DFT results

At the r²SCAN level, polar orthorhombic (Pca21) ZrO2 with Si on 6.25% of the cation sites (clamped to the polar phase's (001) plane at +2% biaxial strain, in its own lowest orientation, one quasi-random Zr30Si2O64 cell) (remark: not checked against measurements; the best-oriented polar phase is strongly distorted) shows an excess energy over the monoclinic thin film of 56.1 meV per formula unit.

According to HSE06 on r²SCAN+rVV10 geometries, tetragonal (P42/nmc) HfO2 with Si on 6.25% of the cation sites (clamped to the polar phase's (111) plane at -3% biaxial strain, in its own lowest orientation, one quasi-random Hf30Si2O64 cell) (remark: the same calculation in r2SCAN+rVV10 missed its lab check; the monoclinic phase is strongly distorted; the tetragonal cell is distorted, and is tetragonal only on average) has an excess energy over the monoclinic thin film of -30.0 meV per formula unit.

At the GGA-PBEsol level, tetragonal (P42/nmc) Hf0.5Zr0.5O2 with Si on 6.25% of the cation sites (clamped to the polar phase's (111) plane at +1% biaxial strain, in its own lowest orientation, one quasi-random Hf15Zr15Si2O64 cell) (remark: the same calculation in r2SCAN+rVV10 missed its lab check; the monoclinic phase is strongly distorted; the tetragonal cell is distorted, and is tetragonal only on average) shows an excess energy over the monoclinic thin film of -54.0 meV per formula unit.

At the r²SCAN+rVV10 level, Ga-doped polar orthorhombic Hf₀.₅Zr₀.₅O₂ (Pca2₁) with Ga on 6.25% of cation sites and charge-compensating vacancies on 1.56% of O sites (+3% biaxial strain relative to the polar phase's (111) plane, lowest-energy orientation for this phase, one Hf₁₅Zr₁₅Ga₂O₆₃ SQS cell) (remark: not checked against measurements; the best-oriented polar phase is strongly distorted) shows an excess energy over the monoclinic thin film of 39.9 meV per formula unit.

At the HSE06 on r²SCAN+rVV10 geometries level, Al-doped tetragonal (P42/nmc) ZrO₂ with Al on 6.25% of cation sites and compensating vacancies on 1.56% of O sites (+3% biaxial strain relative to the polar phase's (111) plane, lowest-energy orientation for this phase, one Zr₃₀Al₂O₆₃ SQS cell) (remark: the same calculation in r2SCAN+rVV10 missed its lab check; the tetragonal cell is distorted, and is tetragonal only on average) shows an excess energy over the monoclinic thin film of 12.0 meV per formula unit.